## bare Mo(110) as against amorphous SiO<sub>2</sub> with 4.1 × 10¹⁴ OH/cm², initial uptake of bis(ethylbenzene)molybdenum after the inhibitor pyridine (100 Pa; a layer with a one-molecule gap in each cell wherever it stays), partial pressure of the precursor: 10 Pa
transition-state theory on rev-vdW-DF2//r²SCAN+rVV10 (no better than guessing on published processes) results
remark: this method missed its lab check on sticking probabilities; first steps on ideal surfaces, not a film's selectivity; one patch of a glass that a learned potential made; the limits are for a further step that takes 1 s or no time; the slab has a lower form; this approach missed its lab check on selectivity; uptake on Mo(110) is rough; uptake on SiO2 is rough
lower bound on log10(r<sub>uptake</sub> on Mo(110) / r<sub>uptake</sub> on SiO<sub>2</sub>) at 150 °C: -11.5
lower bound on log10(r<sub>uptake</sub> on Mo(110) / r<sub>uptake</sub> on SiO<sub>2</sub>) at 250 °C: -9.4
lower bound on log10(r<sub>uptake</sub> on Mo(110) / r<sub>uptake</sub> on SiO<sub>2</sub>) at 350 °C: -7.9
upper bound for the uptake rate on Mo(110) relative to that on SiO<sub>2</sub>, as log10, at 150 °C: -9.2
upper bound for the uptake rate on Mo(110) relative to that on SiO<sub>2</sub>, as log10, at 250 °C: -4.8
upper bound for the uptake rate on Mo(110) relative to that on SiO<sub>2</sub>, as log10, at 350 °C: -1.9